DFT results

According to PBEsol (partly with r²SCAN force constants) + T-matrix and Boltzmann transport, the Nb_Ga defect in indium gallium zinc oxide (R3m) (ordered host, 1×10²⁰ defects per cm³ in charge state +2, excluding free-carrier scattering) (remark: the same calculation in r2SCAN missed its lab check on dopants that give free carriers; the defect's scattering is probably a little low; the real, disordered material conducts heat much less well) has a mean phonon-defect scattering rate from the force-constant change alone (0.5 THz) of 0.013 ns⁻¹, a mean phonon-defect scattering rate from the force-constant change alone (1 THz) of 0.18 ns⁻¹, a mean phonon-defect scattering rate from the force-constant change alone (1.5 THz) of 0.87 ns⁻¹, a mean phonon-defect scattering rate from the force-constant change alone (2 THz) of 3.3 ns⁻¹, a mean phonon-defect scattering rate from the force-constant change alone (3 THz) of 37 ns⁻¹ and a mean phonon-defect scattering rate from the force-constant change alone (4 THz) of 61 ns⁻¹.

At the HSE06-D3//r²SCAN+rVV10 level, Mo(NMe2)4 adsorbed on dried amorphous SiO2, with strained, exposed Si and 1.4 free OH per nm² (coverage 0.69 per nm², reacted: split into MoC6H18N3 (on O) and C2H6N (on Si), 1 Mo-N bond opened) (remark: the same calculation in r2SCAN+rVV10 missed its lab check; one small patch, and a learned potential made the glass; the surface is metastable, as it has a lower form; other products may be lower) shows a reactive adsorption energy from the gas (negative if exothermic) of -2.57 eV.